Compound & Space group & Case & Theory & Result \\
\hline
InPdTiLi & F-43m, #216 & - & r2SCAN & directionally averaged hole effective mass (harmonic mean) 0.942 m₀ \\
Sn4RhRu & I422, #97 & - & HSE06 & calculated band gap 0.00 eV \\
Sc4Sb3Se & Pm-3m & - & PET-OMAD-S (machine-learned potential) & B0 73 GPa \\
Ga5BP6 & Pmm2, #25 & in the Ga5BAs6 lattice & HISS+SOC & calculated smallest direct gap 2.179 eV \\